* CrMoO4F (P4/nmm): r²SCAN+U fractional change in magnetic moment per fractional change in volume 0.15, modulus of hydrostatic compression 108 GPa
* NbFe3 (R-3m): r2SCAN ⟨q_Bader⟩(Nb) 1.00 e, ⟨q_Bader⟩(Fe) -0.33 e
* PbTiOF4 (Pbcm): r²SCAN+rVV10 Ti–O nearest-neighbor distance 1.84 Å, Ti–F nearest-neighbor distance 1.88 Å, Pb–F nearest-neighbor distance 2.38 Å
* BaCaAu2Ge2 (P-3m1): r2SCAN shear modulus 33.0 GPa, modulus of elasticity in tension 84.1 GPa, Poisson ratio (ν) 0.27, density ρ 8.19 g/cm3, modulus of hydrostatic compression 58.9 GPa, A^U 0.78
* Sc4GaCSb (Cmcm): r2SCAN Sb-site Vzz -7.43 ×10²¹ V/m², ηQ(Sb) 0.14, magnitude of CQ(Sb) 97.6 MHz, highest Sb NQR frequency 29.1 MHz
* Cs2SbHCl6 (Cm): r2SCAN band gap Eg neglecting spin-orbit coupling (r2SCAN) 3.35 eV
* C36 TaCo2: r2SCAN ⟨q_Bader⟩(Ta) 0.90 e, ⟨q_Bader⟩(Co) -0.45 e
* NbCoRhPt (Pmmm): r2SCAN ⟨q_Bader⟩(Nb) 1.49 e, ⟨q_Bader⟩(Co) 0.11 e, ⟨q_Bader⟩(Rh) -0.56 e, ⟨q_Bader⟩(Pt) -1.04 e
* Ta11Ru (Immm): r2SCAN formation energy per atom -0.10 eV atom⁻¹
* Li3Sm2DyTe6 (C2/m): HSE06 (remark: 4f levels left out) calculated bandgap energy 1.42 eV
* Dy2Ni2In (Cmmm): r2SCAN Ni-site Vzz 5.50 ×10²¹ V/m², ηQ(Ni) 0.58, magnitude of CQ(Ni) 21.5 MHz, highest Ni NQR frequency 11.4 MHz, In-site Vzz -12.5 ×10²¹ V/m², ηQ(In) 0.25
* SrIr2Sb2 (C2/m): r2SCAN reflectance at 450 nm 41 %, reflectance at 550 nm 45 %, reflectance at 633 nm 42 %, reflectance at 650 nm 42 %
* C6H7Br2N (P21/c): HSE06 calculated bandgap energy 3.67 eV
* IrZn2 (Pnma): r2SCAN Fermi-level density of states 0.30 per eV per atom
* Sc4HfCo5 (P4/mmm): r2SCAN average Bader volume per Sc atom 10.8 Å³, average Bader volume per Hf atom 13.8 Å³, average Bader volume per Co atom 19.7 Å³
* RbAgRuBr6 (C2): r²SCAN+rVV10 ΔE_hull 81 meV/atom, cohesive energy 2.87 eV atom⁻¹, density ρ 4.27 g/cm3
* LiNd2HO3 (Immm): r²SCAN shifted to the HSE06 gap long-wavelength index of refraction 2.15, ion-clamped dielectric constant 4.61, real part of the complex refractive index at 589 nm 2.20, optical birefringence (λ → ∞) 0.111, birefringence (λ = 589 nm) 0.123, reciprocal dispersive power 30
* C16H15NO5 (P21): r²SCAN+rVV10 electron effective mass 6.50 mₑ
* Hf2Co4Ga3 (C2/m): r2SCAN bandgap calculated with spin–orbit coupling (SOC) 0.00 eV
* InGaF4 (C2/c): r²SCAN+rVV10 me* along [101] 0.52 mₑ, electron effective mass along the b axis 0.57 mₑ, electron effective mass along a direction 10° from [10−1] 0.71 mₑ
* CaCo2N2 (I4/mcm): r2SCAN Co–N nearest-neighbor distance 1.71 Å, Ca–N nearest-neighbor distance 2.95 Å
* LiPr2AgO2Se2 (P-4m2): r²SCAN shifted to the HSE06 gap (remark: 4f levels left out) lowest photon energy with direct absorption coefficient α_dir ≥ 1 μm⁻¹ 2.89 eV, calculated absorption onset relative to the band gap 0.04 eV, lowest photon energy with direct absorption coefficient α_dir ≥ 10 μm⁻¹ 3.69 eV, optical absorption coefficient for vertical transitions at a wavelength of 589 nm 0.00 per μm, ideal PCE at 0.5 μm absorber thickness (direct transitions only) 5.7 %
* Cs4CdBi2 (R-3m): HSE06 calculated bandgap energy 0.96 eV
* K2NbBr2Cl4 (C2/m): r²SCAN+rVV10 total magnetic moment per atom 0.11 μB per atom